Calculated properties

According to PBE+D3(BJ), trigonal ordered Ga₀.₆₂₅Al₀.₃₇₅Se [P3m1, no. 156] (shear strain of +3.38% between the [1-100] and [0001] directions) has an energy relative to the unstrained cell of 0.809 meV/atom and a shear stress of 0.318 GPa.
At the DFT (PBEsol) level, MgGeN2 [P21/c] (remark: doubtful) shows a hole mass (harmonic mean over directions) of 0.871 m_e.
At the revPBE level, WPtS2Se2 [P-3m1] (remark: doubtful: it includes the strain energy of another functional's geometry) shows a formation energy of -0.18 eV/atom.
At the r2SCAN meta-GGA level, Zn6SnGe [Pmm2] shows a calculated band gap of 0.00 eV.
According to vdW-DF2, a sheet of SnSSe (remark: doubtful) has an ionization potential of 6.87 eV.
At the DFT (PBE) level, Ti2Nb3VN6 [P3m1] shows a density of states within about 0.4 eV of the Fermi level of 0.497 states/eV per atom.
According to revTPSS, rhombohedral VTaCSi [R3m, no. 160] has a calculated band gap of 0.00 eV.
According to DFT (PBEsol), monoclinic Cu-Sn compound CuSn₃ [C2/m, no. 12] (pressure: 2 GPa) has a lattice constant a of 6.752 Å, a lattice constant b of 3.217 Å, a lattice constant c of 8.202 Å, a density of 7.908 g/cm³, a mean distance to the nearest neighbour of 2.759 Å and a shortest distance from Cu to its first shell of neighbours of 2.662 Å.
According to rigid-ion Morse (force field), Mg2SnGeO6 [R3] has a shear modulus (Hill average) of 106.9 GPa, a Young's modulus (Hill average) of 272.8 GPa, an elastic constant C11 of 350.6 GPa, an elastic constant C12 of 128.2 GPa, an elastic constant C13 of 131.6 GPa and an elastic constant C33 of 339.8 GPa.
At the DFT (PBE) level, Ga4P2AsSb [Pmm2] shows a bulk modulus of 63 GPa.
According to PET-OMAD-S (machine-learned potential), trigonal CdZnSeTe [P3m1, no. 156] (biaxially strained by +2.25% in the (11-20) plane) has an energy relative to the unstrained cell of 7.401 meV/atom and a mean in-plane stress, positive in tension of 1.856 GPa.
According to DFT-LDA, CaF2-type cobalt disilicide ((001) in-plane biaxial strain of -4.5%, no out-of-plane cell relaxation) has a density of states within about 0.2 eV of the Fermi level of 0.300 states/eV per atom, a mean Fermi velocity of 8.109 10⁵ m/s, an energy relative to the unstrained cell of 78.09 meV/atom and a mean in-plane stress, positive in tension of -25.14 GPa.